W on In's site with added H near the interface of amorphous Al2O3 on bixbyite In2O3(001), 0.9 Å into the bixbyite In2O3 from interface 1 / hybrid DFT (HSE06) (remark: one site in one model; one charge is only metastable; this method missed its lab check) / thermodynamic charge transition level ε(+1/0) above the valence-band maximum of bixbyite In2O3 3.70 eV